When NaLuAs2O6 (space group R3) is calculated with GAM, the electron effective mass is 0.95 m_e.